| Compound | Symmetry | Case | Method | Remark | Result |
|---|---|---|---|---|---|
| Ag4SbSe4 | C2/m | - | LDA | doubtful | electronic density of states near the Fermi level (within about 0.2 eV) 0.294 states/eV per atom |
| Ga2La6NO | Fm-3m | - | LDA | - | electronic density of states near the Fermi level (within about 0.4 eV) 0.530 states/eV per atom |
| Ni3V2 | Cmcm | - | MEAM (force field) | - | lowest zone-center optical phonon frequency (negative if imaginary) 148.6 cm^-1 |
| YAgS2 | P2/m | - | PBEsol | - | direction-averaged hole mass m_h (harmonic mean) 0.413 m_e; polycrystalline shear modulus in the Voigt-Reuss-Hill approximation 22.99 GPa; aggregate Young's modulus Y (VRH) 61.39 GPa; Poisson's ratio ν_H in the Hill approximation 0.335; longitudinal sound velocity v_l (polycrystalline) 4.368 km/s |
| CuGeSr | P6_3/mmc | neutral antisite Ge on the Cu sublattice, 24-atom cell, μ_i = μ_i(pure element) | PBEsol | - | defect formation enthalpy ΔH_f -1.17 eV |
| AlIn5Sb6 | P3m1 | Te dopant on a Sb site (site 4 of 6), sublattice concentration 1/18 | r2SCAN+SOC | doubtful: it includes the strain energy of another functional's geometry | ΔE_sub 0.28 eV |
| CoCu8 (001) surface | I4/mmm | 5.3-Å-thick slab | PBEsol | doubtful | electronic density of states near the Fermi level (within about 0.2 eV) 0.669 states/eV per atom |
| tetragonal O3SrTi | I4/mcm | Sc dopant on a Sr site, sublattice concentration 1/8 | r²SCAN | doubtful | M_tot per cell 0.323 μ_B; max. atomic spin moment m_s 0.033 μ_B |
| GeSiSn2 | Pm | Sb dopant on a Sn site (site 4 of 6), sublattice concentration 1/12 | r²SCAN | - | electronic density of states near the Fermi level (within about 0.4 eV) 0.164 states/eV per atom |
| In5NiPd6 (001) surface | Immm | 19.4-Å-thick slab | LDA | - | computed bandgap 0.00 eV |
| 1T-NbS2 | P-3m1 | Sb dopant on a S site, sublattice concentration 1/18 | r2SCAN+D3(BJ) | - | unit cell dimension a 3.376 Å; c 5.905 Å; avg. dopant–NN distance (3 neighbors) 2.835 Å; per-atom volume change ΔV/V_0 0.825 % |
| S4Te2Ti3 | C2/m | - | optB88-vdW | - | volume per atom 23.2 Å^3/atom |